Task: estimate the PBE0-D3(BJ)/SMD//B3LYP-D4 result for Si–Si scission by NH₂O⁻(aq) at SiF₂-Si in a Si(100) cluster model (edge site, H-terminated Si10 cage) (associative pathway, 3 additional explicit waters, etchant concentration 1 mol/L) (remark: this method missed its lab check).
Answer: Gibbs energy of the first intermediate relative to the separated reactants (adduct, 25 °C) -37.4 kJ/mol, Gibbs energy of the second transition state relative to the separated reactants (Si-O forms, 25 °C) -3.9 kJ/mol, Gibbs energy of the second intermediate relative to the separated reactants (adduct, 25 °C) -12.6 kJ/mol, Gibbs energy of the third intermediate relative to the separated reactants (adduct, 25 °C) -38.2 kJ/mol, Gibbs energy of the fourth intermediate relative to the separated reactants (with the bond broken and a new group on the center, 25 °C) -44.9 kJ/mol and Gibbs energy of the fifth transition state relative to the separated reactants (H transfer, 25 °C) -40.6 kJ/mol

Q: What does LC-ωPBE-D3(BJ)/SMD//B3LYP-D4 give for the aqueous cleavage of the Zn-O bond of Zn(OH)(H2O)2-OZn(OH)(H2O)2 (a cluster model of an oxide of In, Ga, Zn or Sn, such as IGZO or ITO) by HF2⁻ (3 further explicit waters, etchant at 1 mol/L, a path on which the metal first binds the new group) (remark: this method missed its lab check; includes the metal's uptake of water; the metal may hold too few waters; forms with a further bridge, which can be much lower, were left out)?
A: The Gibbs energy of the first intermediate relative to the separated reactants (with the bond whole and a new group other than water on the metal, 25 °C) is -29.4 kJ/mol, the Gibbs energy of the second transition state relative to the separated reactants (Zn-F forms, 25 °C) is 1.2 kJ/mol, the Gibbs energy of the second intermediate relative to the separated reactants (with the bond whole and a new group other than water on the metal, 25 °C) is -26.3 kJ/mol and the Gibbs energy of the third transition state relative to the separated reactants (Zn-O forms and Zn-O breaks, 25 °C) is 18.9 kJ/mol.